{"formula": "La2Ni2Ga", "sg": "P4/mbm", "xc": "DFT (LDA)", "calculated bandgap energy [eV]": 0.00}
{"formula": "(110) In₂NiPd surface", "sg": "Fm-3m, no. 225", "case": "6.8-Å-thick slab", "xc": "DFT (r2SCAN)", "calculated bandgap energy [eV]": 0.00}
{"formula": "(100) Al₂InAs₃ surface", "sg": "Pmn2₁, no. 31", "case": "8.2-Å-thick slab", "xc": "rev-vdW-DF2", "calculated bandgap energy [eV]": 1.28}
{"formula": "(100) MoVN surface", "sg": "P4/nmm, no. 129", "case": "5.8-Å-thick slab", "xc": "hybrid DFT (HSE06)", "calculated bandgap energy [eV]": 0.00}
{"formula": "(110) ZnCuIr₂ surface", "sg": "P4mm, no. 99", "case": "7.7-Å-thick slab", "xc": "DFT (r2SCAN)", "calculated bandgap energy [eV]": 0.00}
{"formula": "AgLaAsF", "case": "(100)-oriented film, approximately 8 Å thick, indexed in the unit cell of the ordered structure", "xc": "hybrid DFT (HSE06)", "calculated bandgap energy [eV]": 0.32}
{"formula": "(100) SrRbSb surface", "sg": "P4/nmm, no. 129", "case": "14.0-Å-thick slab", "xc": "hybrid DFT (HSE06)", "calculated bandgap energy [eV]": 1.28}
{"formula": "(001) orthorhombic YFO surface", "case": "5.1-Å-thick slab", "expt.": "bulk YFeO3 (Pnma): band gap 2.58 eV", "xc": "hybrid DFT (HSE06)", "remark": "doubtful: the run may have ended in a false, metastable or unconverged electronic or spin state", "calculated bandgap energy [eV]": 1.56}
{"formula": "ordered Sc₀.₆Ga₀.₄N", "sg": "Immm, no. 71", "xc": "DFT (PBEsol)", "calculated bandgap energy [eV]": 0.78}
{"formula": "half-Heusler BiMgLi", "sg": "F-43m, no. 216", "expt.": "band gap 0.4 eV (antifluorite type)", "xc": "DFT (r2SCAN)", "calculated bandgap energy [eV]": 1.12}
{"formula": "PdGa3", "case": "(100) film, about 8 Å thick, with Al for the outermost Ga", "xc": "hybrid DFT (HSE06)", "calculated bandgap energy [eV]": 0.00}
{"formula": "Sc6ReO12", "sg": "R-3", "xc": "hybrid DFT (HSE06)", "calculated bandgap energy [eV]": 1.59}
{"formula": "(100) bismuth oxyselenide surface", "sg": "C2/c, no. 15", "case": "8.3-Å-thick slab", "xc": "HISS+SOC", "calculated bandgap energy [eV]": 2.43}
{"formula": "PdTi", "case": "(100)-oriented film, thickness of about 11 Å, with substitution of the outermost Pd by Au", "xc": "hybrid DFT (HSE06)", "calculated bandgap energy [eV]": 0.00}
{"formula": "(100) In₅N₂P₂Sb surface", "sg": "I-4m2, no. 119", "case": "5.9-Å-thick slab", "xc": "hybrid DFT (HSE06)", "calculated bandgap energy [eV]": 0.00}
{"formula": "Al₈Cd₂Sb₂AsP₅Se₂", "sg": "Pm, no. 6", "xc": "hybrid DFT (HSE06)", "calculated bandgap energy [eV]": 1.34}
{"formula": "(100) Ni₂PtFe surface", "sg": "I4/mmm, no. 139", "case": "3.6-Å-thick slab", "xc": "DFT (r2SCAN)", "calculated bandgap energy [eV]": 0.00}
{"formula": "CoRu₃Mo₂", "sg": "Cm, no. 8", "xc": "DFT (PBEsol)", "calculated bandgap energy [eV]": 0.00}
{"formula": "CrB-type HfAl", "sg": "Cmcm", "case": "(110) surface, 12.3 Å film", "xc": "DFT (r2SCAN)", "calculated bandgap energy [eV]": 0.00}
{"formula": "NiSrBaF₆", "sg": "P3m1, no. 156", "xc": "PBEsol+DMFT", "calculated bandgap energy [eV]": 6.97}
{"formula": "In₅Ag₂Sr", "case": "(010)-oriented film, film thickness ~12 Å, plane indexed on the ordered lattice, Tl replacing the outermost In atoms", "xc": "DFT (PBEsol)", "calculated bandgap energy [eV]": 0.00}
{"formula": "Sn2S2SeTe", "sg": "Pm", "xc": "rev-vdW-DF2", "calculated bandgap energy [eV]": 0.00}
{"formula": "Ca2Sn2AsP", "sg": "P4mm", "xc": "hybrid DFT (HSE06)", "calculated bandgap energy [eV]": 0.00}
{"formula": "(101) Zn₅Sc₄Ca surface", "sg": "P4/mmm, no. 123", "case": "13.2-Å-thick slab", "xc": "r²SCAN+D3(BJ)", "calculated bandgap energy [eV]": 0.00}